| crystal | space group | system | theory | remark | result | experiment |
|---|---|---|---|---|---|---|
| HfBaO2 | R3m | - | DFT-PBE | - | volume 20.5 Å³ per atom | - |
| TeO2 (tellurium dioxide) | P43212 | (100) slab, 9.6 Å thin film | DFT-PBE | doubtful: it includes the strain energy of another functional's geometry | surface energy 0.60 J/m² | - |
| gamma-molybdenum monocarbide | P-6m2 | (11-20) slab, 7.2 Å thin film | DFT-PBEsol | - | calculated band gap 0.00 eV | bulk MoC (NaCl type, Fm-3m): band gap 0 eV (a metal, no gap) |
| PbSiC2 | P3m1 | - | DFT-PBEsol | - | lattice constant a 3.385 Å; lattice constant c 11.29 Å | - |
| Ca4ZnO5 | I4/m | (110) surface, 21.1 Å film | HSE06@PBE | - | calculated smallest direct gap 3.751 eV | - |
| W3VTa2 | Cmmm | (010) slab, 4.5 Å thin film | DFT-PBE | doubtful: it includes the strain energy of another functional's geometry | surface energy 2.88 J/m² | - |
| Mo2W | I4/mmm | (110) slab, 11.1 Å thin film | DFT-r2SCAN | - | mean distance to the nearest neighbour 2.665 Å; distance between the film's outermost nuclei 8.778 Å; shortest distance between two atoms 2.633 Å | - |
| InScN2 | P3m1 | - | DFT-r2SCAN | - | mean electron effective mass 0.22 electron masses | - |
| WMoSi4 | I41/amd | - | MACE-MPA-0 (machine-learned potential) | without LO-TO splitting | highest zone-center phonon frequency 403 cm⁻¹ | - |
| Ge3Si | R3m | - | HSE06@PBE | - | calculated smallest direct gap 0.784 eV | - |
| Bi2MnTe4 | R-3m | two-dimensional crystal, N = 2 layers | PBE+D3(BJ) | - | ionization potential 4.56 eV | - |
| Hg2MgSTe2 | P3m1 | vanadium on the Mg site, substitution level 1/4 | MACE-MPA-0 (machine-learned potential) | - | substitution energy 1.83 eV | - |
| MoWO6 | Pm | two-dimensional crystal, N = 2 layers | PBE0@PBE | - | calculated smallest direct gap 3.868 eV | - |
| W4SeTe7 | P3m1 | neutral antisite Se on the Te sublattice (site 6 of 7), 36 atoms per supercell | rVV10 | - | mean outward shift of the defect site's first shell of neighbours -0.082 Å; largest shift of a host atom 0.083 Å | - |
| Si2GeSn | Pmm2 | vanadium on the Si site (next to 2 Si and 2 Sn), doped at 1 in 16, biaxially strained by -2.4% in the (001) plane (tetragonal {001}) | DFT-PBE | - | lattice constant a 3.997 Å; lattice constant b 4.023 Å; lattice constant c 6.026 Å; mean distance from the doped site to its 4 nearest neighbours 2.543 Å; change in volume per atom 0.950 % | - |
| Al2AsSb | R3m | - | DFT (LDA) | - | mean electron effective mass 0.10 electron masses | - |
| Pb2Cs2I5Br | I4/mmm | - | PBE+D3(BJ) | doubtful: it includes the strain energy of another functional's geometry | energy of mixing from CsPbBr3 and CsPbI3 in the Pm-3m structure 2.595 meV/atom | - |
| TiZrHf2N4 | C2/m | - | DFT-r2SCAN | - | formation energy -1.89 eV per atom | - |
| Ga3Sc5O12 | R3 | - | MACE-MPA-0 (machine-learned potential) | - | bulk modulus 168 GPa | - |
| InSb (indium antimonide) | - | (110)-oriented film, thickness of about 9 Å, with substitution of the outermost Sb by P | PBE+D3 | - | ionization potential 4.87 eV | - |
| Ti3Zr2N5 | C2/m | neutral antisite Zr on the Ti sublattice (site 1 of 2), 30 atoms per supercell | DFT-r2SCAN | - | density of states within about 0.4 eV of the Fermi level 0.391 states/eV per atom | - |
| YNaAsBr | R3m | (11-20) slab, 4.1 Å thin film | r²SCAN+rVV10 | - | ionization potential 4.41 eV | - |
| Ti2NbTa3C6 | Pm | - | DFT-PBE | - | density of states within about 0.4 eV of the Fermi level 0.321 states/eV per atom | - |
| Al2Ga5As7 | Cm | neutral As monovacancy (site 2 of 7), 42 atoms per supercell | DFT (LDA) | doubtful | net spin moment of the cell 0.294 μB; largest spin moment on one atom 0.064 μB | - |